Within PBEsol+U, BeHg2ZnSeTe3 in Pm, monoclinic (remark: doubtful: it includes the strain energy of another functional's geometry) is found to have an E_mix (ref. Hg3ZnSeTe3 and Be3ZnSeTe3, both Pmm2) of 13.92 meV atom⁻¹. Within PBEsol+D3(BJ), Be2HgZnSeTe3 in Pmm2, orthorhombic (remark: doubtful: it includes the strain energy of another functional's geometry) is found to have an E_mix (ref. Hg3ZnSeTe3 and Be3ZnSeTe3, both Pmm2) of 20.76 meV atom⁻¹.